Calculated properties

Formula  Space group  Method  Remark  Result
mercury(II) hydroxide fluoride  P2₁2₁2₁  r²SCAN  -  mean Bader charge (Hg) 1.18 e; mean Bader charge (O) -1.08 e; mean Bader charge (H) 0.66 e; mean Bader charge (F) -0.76 e
Ni2V4O9  Cc  r2SCAN+U  -  mean Bader basin volume (Ni) 8.7 Å³; mean Bader basin volume (V) 7.3 Å³; mean Bader basin volume (O) 11.3 Å³
BaMg₄Au₂  P4₂/mnm  r²SCAN  -  theoretical band gap 0.00 eV
Cu₂MgSiTeSe₃  Cm  HSE  -  theoretical least direct gap 1.78 eV; theoretical band gap with spin-orbit coupling 1.70 eV; theoretical least direct gap with spin-orbit coupling 1.70 eV
CoRh₅Ir₄  P4/mmm  r²SCAN  -  net magnetic moment 0.00 μB/atom
RuO₂F₂  P4₁2₁2  r²SCAN  elastically unstable  elastic constant (C11) 62.7 GPa; elastic constant (C12) 91.3 GPa; elastic constant (C13) 52.4 GPa; elastic constant (C33) 145 GPa; elastic constant (C44) 58.3 GPa; elastic constant (C66) 41.2 GPa
SrMgPd  P6̄2m  r²SCAN  -  theoretical band gap 0.00 eV
Na₂UGeTe₄  P2/m  r2SCAN+rVV10  -  effective density of valence states at 300 K 9.5e+19 per cm³; distance to the next valence band of its spin 0.36 eV; distance to the valence top of the other spin 0.26 eV
Ca4Au5Si3  Cm  r²SCAN  -  resistivity times mean free path along worst axis 78.9 ×10⁻¹⁶ Ω m²
Sr₃NbV₂O₉  P2  r2SCAN+U  -  elastic constant (C44) 106 GPa; elastic constant (C55) 105 GPa; elastic constant (C66) 109 GPa; elastic constant (C15) -1.5 GPa; elastic constant (C25) 1.2 GPa; elastic constant (C35) -4.5 GPa
EuPdZn  Pnma  r²SCAN  -  field gradient Vzz (Eu) 3.00 ×10²¹ V/m²; field gradient's asymmetry (Eu) 0.82; quadrupole coupling size (Eu) 65.4 MHz; highest NQR line (Eu) 17.8 MHz; field gradient Vzz (Pd) 6.46 ×10²¹ V/m²; field gradient's asymmetry (Pd) 0.60
V₂CrFe  P4/mmm  r²SCAN  -  formation energy -0.09 eV/atom